DFT results

MACE-MPA-0 (machine-learned potential) predicts that PdFe2Mn (P-6m2, #187) has an elastic stiffness c44 of 36.46 GPa, a Voigt-Reuss-Hill Poisson ratio ν_VRH of 0.335, an aggregate compressional wave velocity VP of 4.617 km/s, an isotropic aggregate VS of 2.299 km/s and a Debye temperature derived from elastic moduli of 331.0 K.
PET-OMat-S (machine-learned potential) gives Sr2VSbO6 (P4/mmm) an elastic stiffness c44 of 79.63 GPa.